DFT results

TM predicts that AuTa (No. 63) has a density of states N(E) averaged over approximately E_F ± 0.2 eV of 0.704 states/eV per atom and an average Fermi velocity of 4.458 10⁵ m/s.
r²SCAN predicts that LaPtGa2Al (Imm2) has a density of states N(E) averaged over approximately E_F ± 0.2 eV of 0.448 states/eV per atom, a ħω_p (directional average) of 4.566 eV and a (ρλ)_avg over directions of 14.85 10⁻¹⁶ Ω m².
PBEsol gives PbCo2Fe (No. 225) a density of states N(E) averaged over approximately E_F ± 0.2 eV of 1.329 states/eV per atom, an average Fermi velocity of 1.807 10⁵ m/s, a degree of spin polarisation around E_F of -72.24 %, a shear modulus (VRH average) of 34.04 GPa, a Hill-averaged Young's modulus of 95.41 GPa and an elastic constant C11 of 183.7 GPa.
r²SCAN gives Nb2TaVC4 (R-3m) a density of states N(E) averaged over approximately E_F ± 0.2 eV of 0.404 states/eV per atom.